Simulation summary

compound & case & theory & remark & segregation energy of dysprosium relative to the middle of the film, negative if favourable [eV per Dy] \\
\hline
slab model of the orthorhombic Pca21 Hf$_{0.5}$Zr$_{0.5}$O$_{2}$ (100) surface (free-standing, 6 cation layers) & polarization along c, layer-ordered Hf/Zr, 1×2 surface cell, clean faces, 2 Dy on Hf sites and 1 O vacancy per 51 Å², dopants in the surface cation layer on the side whose vacuum level was lower in the undoped film & LDA on r²SCAN+rVV10 geometries & the same calculation in r2SCAN+rVV10 missed its lab check; the doped film is only metastable; the doped film is only metastable with the dopants in the middle; includes a rearrangement of a face with the dopants in the middle & -0.504 \\